First-principles data

HSE06 on r2SCAN geometries run on reduced-density amorphous InGaZnO4 (ρ = 5.53 g cm⁻³), Zn atom (bonded to 4 O; to 5 O without the defect; 3.98 Å from the defect) at an O vacancy holding one H (charge +1; as H on metal; the missing O was bonded to 1 Ga and 2 Zn; nearest metals Ga at 1.7 Å, Zn at 1.8 Å, Zn at 2.4 Å, Zn at 3.3 Å and Zn at 3.4 Å) (remark: such values missed their lab check; a learned potential made the glass; the sign means little, as η is near 1) finished: ⁶⁷Zn NMR quadrupolar coupling parameter C_Q = 22.6 MHz
r2SCAN run on amorphous Ga-Zn mixed oxide with a molar Ga-to-Zn ratio of 1:2, Zn atom (bonded to 4 O; 3.71 Å from the defect) at an O vacancy holding one H (charge +1; as H on metal; the missing O was bonded to 2 Ga and 2 Zn; nearest metals Ga at 1.7 Å, Zn at 2.5 Å, Zn at 2.7 Å, Zn at 3.4 Å and Ga at 3.6 Å) (remark: such values missed their lab check; a learned potential made the glass; includes a lasting rearrangement of the glass) finished: ⁶⁷Zn NMR quadrupolar coupling parameter C_Q = 18.8 MHz, EFG tensor asymmetry = 0.87
HSE06 on r2SCAN geometries run on amorphous Ga-Zn mixed oxide with a molar Ga-to-Zn ratio of 1:5, Zn atom (bonded to 3 O; to 4 O without the defect; 2.69 Å from the defect) at an O vacancy (charge +2; the missing O was bonded to 1 Ga and 3 Zn; nearest metals Zn at 2.3 Å, Zn at 2.4 Å, Ga at 2.7 Å, Zn at 2.7 Å and Zn at 3.2 Å) (remark: such values missed their lab check; a learned potential made the glass) finished: ⁶⁷Zn NMR quadrupolar coupling parameter C_Q = 52.2 MHz
r2SCAN run on amorphous phase of In-Ga-Zn-O with 1:1:4 cation stoichiometry, Zn atom (bonded to 4 O; 2.59 Å from the defect) at interstitial H (charge -1; as a hydroxyl; nearest metals In at 2.4 Å, Zn at 2.5 Å, In at 2.6 Å, Zn at 2.6 Å and Ga at 3.5 Å) (remark: such values missed their lab check; a learned potential made the glass; it may ionize in a larger cell; metals trap two of the electrons, and in HSE06 such forms are almost never as stable as charge +1) finished: ⁶⁷Zn NMR quadrupolar coupling parameter C_Q = -28.3 MHz, EFG tensor asymmetry = 0.62
HSE06 on r2SCAN geometries run on amorphous In-Zn mixed oxide with a molar In-to-Zn ratio of 1:1, Zn atom (bonded to 4 O; 3.76 Å from the defect) at an O vacancy holding one H (charge +1; as H on metal; the missing O was bonded to 2 In and 1 Zn; nearest metals In at 2.0 Å, Zn at 2.1 Å, In at 2.2 Å, In at 3.1 Å and Zn at 3.7 Å) (remark: such values missed their lab check; a learned potential made the glass; the sign means little, as η is near 1) finished: ⁶⁷Zn NMR quadrupolar coupling parameter C_Q = 8.9 MHz
HSE06 on r2SCAN geometries run on amorphous In-Zn mixed oxide with a molar In-to-Zn ratio of 1:5, Zn atom (bonded to 3 O; to 4 O without the defect; 2.80 Å from the defect) at an O vacancy holding one H (charge +1; as H on metal; the missing O was bonded to 4 Zn; nearest metals Zn at 1.9 Å, Zn at 2.0 Å, Zn at 2.0 Å, Zn at 2.8 Å and Zn at 3.1 Å) (remark: such values missed their lab check; a learned potential made the glass) finished: ⁶⁷Zn NMR quadrupolar coupling parameter C_Q = 54.2 MHz
r2SCAN run on amorphous phase of In-Ga-Zn-O with 1:2:1 cation stoichiometry, Zn atom (bonded to 4 O; to 5 O without the defect; 3.36 Å from the defect) at an O vacancy (charge 0; the missing O was bonded to 1 In and 2 Ga; nearest metals In at 1.6 Å, Ga at 1.7 Å, Ga at 2.9 Å, In at 3.1 Å and Zn at 3.4 Å) (remark: such values missed their lab check; a learned potential made the glass; includes a lasting rearrangement of the glass; the sign means little, as η is near 1) finished: ⁶⁷Zn NMR quadrupolar coupling parameter C_Q = 35.0 MHz, EFG tensor asymmetry = 0.90
r2SCAN run on amorphous phase of In-Ga-Zn-O with 1:3:6 cation stoichiometry, Zn atom (bonded to 5 O; 3.65 Å from the defect) at interstitial H (charge +1; as a hydroxyl; nearest metals Zn at 2.4 Å, Zn at 2.5 Å, Zn at 2.5 Å, Zn at 2.6 Å and Ga at 2.8 Å) (remark: such values missed their lab check; a learned potential made the glass) finished: ⁶⁷Zn NMR quadrupolar coupling parameter C_Q = -14.0 MHz, EFG tensor asymmetry = 0.78
LAK on r2SCAN geometries run on amorphous phase of In-Ga-Zn-O with 2:1:2 cation stoichiometry, Zn atom (bonded to 4 O at 1.90 to 2.01 Å), quenched structure 1, no defects (remark: such values missed their lab check; a learned potential made the glass) finished: ⁶⁷Zn NMR quadrupolar coupling parameter C_Q = -22.0 MHz
r2SCAN with semicore states run on amorphous In-Ga-Zn oxide (In:Ga:Zn = 1:3:2), Zn atom (bonded to 4 O at 1.92 to 2.11 Å), defect-free, quenched sample 2 (remark: such values missed their lab check; a learned potential made the glass) finished: ⁶⁷Zn NMR quadrupolar coupling parameter C_Q = 29.1 MHz
r2SCAN run on amorphous In-Zn oxide (In:Zn = 1:3), Zn atom (bonded to 4 O; 3.96 Å from the defect) at interstitial H (charge -1; as H on metal; nearest metals Zn at 1.7 Å, Zn at 1.8 Å, Zn at 2.5 Å, Zn at 2.6 Å and Zn at 3.0 Å) (remark: such values missed their lab check; a learned potential made the glass; usually not the lowest form at this charge; includes a lasting rearrangement of the glass) finished: ⁶⁷Zn NMR quadrupolar coupling parameter C_Q = -15.9 MHz, EFG tensor asymmetry = 0.41
HSE06 on r2SCAN geometries run on amorphous phase of In-Ga-Zn-O with 4:2:3 cation stoichiometry, Zn atom (bonded to 5 O; 3.43 Å from the defect) at an O vacancy (charge +2; the missing O was bonded to 2 In, 1 Ga and 1 Zn; nearest metals Ga at 2.0 Å, In at 2.1 Å, In at 2.5 Å, Zn at 2.6 Å and Zn at 3.2 Å) (remark: such values missed their lab check; a learned potential made the glass) finished: ⁶⁷Zn NMR quadrupolar coupling parameter C_Q = -11.9 MHz